Calculated properties

According to LDA, a parallel bilayer of GeI2 in AbC CaB stacking (sites lettered from the bottom, anions in capitals) (remark: not checked against measurements) has a total energy relative to the AbC AbC-stacked bilayer of 68.86 meV per unit cell and an interlayer spacing d (between the facing atomic planes) of 3.935 angstrom.
According to r²SCAN+rVV10, a bilayer of BiTeBr (Te-Bi-Br from the bottom) midway between AbC AbC and AbC BcA stacking (sites labeled bottom to top, uppercase for anions and lowercase for cations) (remark: not checked against measurements) has a total energy relative to the AbC AbC-stacked bilayer of 21.17 meV per unit cell, an interlayer spacing d (between the facing atomic planes) of 3.324 angstrom and a potential step (top vacuum minus bottom vacuum) of -1584.1 mV.
According to r²SCAN+rVV10, a bilayer of ZrSSe (S-Zr-Se from the bottom) with its upper layer shifted 1/6 of the cell's long diagonal from AbC CaB stacking (site labels read bottom to top with capitals for anions, AbC AbC stacking at 1/3) (remark: not checked against measurements) has a total energy relative to the AbC AbC-stacked bilayer of 50.38 meV per unit cell, an interlayer spacing d (between the facing atomic planes) of 3.393 angstrom and a potential step (top vacuum minus bottom vacuum) of -141.7 mV.
According to r²SCAN+rVV10, a parallel bilayer of CdI2-type ZnBr2 on ZrSe2 with its upper layer shifted 7/12 of the cell's long diagonal from AbC CaB stacking (strain-matched to a common lattice, stacking letters run upward with anion sites capitalized, AbC AbC falls at 1/3) (remark: not checked against measurements) has a total energy relative to the AbC AbC-stacked bilayer of 14.98 meV per unit cell, an interlayer spacing d (between the facing atomic planes) of 3.309 angstrom and a potential step (top vacuum minus bottom vacuum) of 68.8 mV.
At the r²SCAN+rVV10 level, PtSSe over ZrS2 (Se, Pt and S planes from the bottom up) at the AbC AbC/AbC BcA midpoint stacking (atomic planes listed from the bottom, A/B/C for anions, layers strained to share one in-plane unit cell) (remark: not checked against measurements) shows a total energy relative to the AbC AbC-stacked bilayer of 23.89 meV per unit cell, an interlayer spacing d (between the facing atomic planes) of 3.191 angstrom and a potential step (top vacuum minus bottom vacuum) of -649.7 mV.
According to r²SCAN+rVV10, a SnSSe (Se-Sn-S from the bottom) on PtSe2 bilayer in AbC BcA stacking (atomic planes listed from the bottom, A/B/C for anions, layers strained to share one in-plane unit cell) (remark: not checked against measurements) has a total energy relative to the AbC AbC-stacked bilayer of -8.64 meV per unit cell, an interlayer spacing d (between the facing atomic planes) of 3.073 angstrom, a potential step (top vacuum minus bottom vacuum) of -250.0 mV, an interlayer shear mode frequency in the rigid-layer approximation of 16.6 cm^-1, a rigid-layer breathing mode frequency of 28.0 cm^-1 and a transferred electron density Δn (bottom layer → top layer) of -0.54 ×10¹² cm⁻².
According to HSE06-D3(BJ) on r²SCAN+rVV10 geometries, a bilayer of BiTeCl (Te-Bi-Cl from the bottom) in AbC CaB stacking (sites labeled bottom to top, uppercase for anions and lowercase for cations) (remark: not checked against measurements; sensitive to the layer spacing, which this method didn't relax) has a total energy relative to the AbC AbC-stacked bilayer of 142.39 meV per unit cell.
According to r²SCAN+rVV10, a parallel bilayer of CdI2-type ZnBr2 on ZrS2 with its upper layer shifted 1/6 of the cell's long diagonal from AbC CaB stacking (strain-matched to a common lattice, stacking letters run upward with anion sites capitalized, AbC AbC falls at 1/3) (remark: not checked against measurements) has a total energy relative to the AbC AbC-stacked bilayer of 38.70 meV per unit cell, an interlayer spacing d (between the facing atomic planes) of 3.470 angstrom and a potential step (top vacuum minus bottom vacuum) of 100.7 mV.
At the HSE06-D3(BJ) on r²SCAN+rVV10 geometries level, a ZrSSe (S-Zr-Se from the bottom) on PtSe2 bilayer in AbC BcA stacking (atomic planes listed from the bottom, A/B/C for anions, layers strained to share one in-plane unit cell) (remark: not checked against measurements; sensitive to the layer spacing, which this method didn't relax) shows a total energy relative to the AbC AbC-stacked bilayer of 32.92 meV per unit cell.
At the optB86b-vdW level, a bilayer of BiTeI (I-Bi-Te from the bottom) on BiTeI (Te-Bi-I from the bottom) midway between AbC AbC and AbC BcA stacking (sites labeled bottom to top, uppercase for anions and lowercase for cations) (remark: not checked against measurements; sensitive to the choice of valence shells) shows a total energy relative to the AbC AbC-stacked bilayer of 19.46 meV per unit cell and an interlayer spacing d (between the facing atomic planes) of 3.424 angstrom.
At the rev-vdW-DF2 level, a bilayer of HfSSe (Se-Hf-S from the bottom) on ZrS2 midway between AbC AbC and AbC BcA stacking (sites lettered from the bottom, anions in capitals, strained to a common lattice) (remark: not checked against measurements; sensitive to the choice of valence shells) shows a total energy relative to the AbC AbC-stacked bilayer of 29.04 meV per unit cell and an interlayer spacing d (between the facing atomic planes) of 3.131 angstrom.
At the rev-vdW-DF2 level, a van der Waals homobilayer of MgI2 (twist angle θ = 0°, AbC BcA stacking) (sites labeled bottom to top, uppercase for anions and lowercase for cations) (remark: not checked against measurements; sensitive to the choice of valence shells) shows a total energy relative to the AbC AbC-stacked bilayer of 3.62 meV per unit cell and an interlayer spacing d (between the facing atomic planes) of 3.525 angstrom.
According to r²SCAN+rVV10, a ZrSSe (Se-Zr-S from the bottom) on HfSe2 bilayer in AbC BcA stacking (atomic planes listed from the bottom, A/B/C for anions, layers strained to share one in-plane unit cell) (remark: not checked against measurements) has a total energy relative to the AbC AbC-stacked bilayer of 24.61 meV per unit cell, an interlayer spacing d (between the facing atomic planes) of 3.259 angstrom, a potential step (top vacuum minus bottom vacuum) of 54.4 mV, an interlayer shear mode frequency in the rigid-layer approximation of 10.6 cm^-1, a rigid-layer breathing mode frequency of 29.6 cm^-1 and a transferred electron density Δn (bottom layer → top layer) of 0.62 ×10¹² cm⁻².
According to r²SCAN+rVV10, a parallel bilayer of CdCl2 on SnSe2 with its upper layer shifted 5/12 of the cell's long diagonal from AbC CaB stacking (strain-matched to a common lattice, stacking letters run upward with anion sites capitalized, AbC AbC falls at 1/3) (remark: not checked against measurements) has a total energy relative to the AbC AbC-stacked bilayer of 7.56 meV per unit cell, an interlayer spacing d (between the facing atomic planes) of 3.200 angstrom and a potential step (top vacuum minus bottom vacuum) of 68.4 mV.
According to optB86b-vdW, a ZrSSe (S-Zr-Se from the bottom) on SnSe2 bilayer in AbC BcA stacking (atomic planes listed from the bottom, A/B/C for anions, layers strained to share one in-plane unit cell) (remark: not checked against measurements; sensitive to the choice of valence shells) has a total energy relative to the AbC AbC-stacked bilayer of 18.72 meV per unit cell and an interlayer spacing d (between the facing atomic planes) of 3.092 angstrom.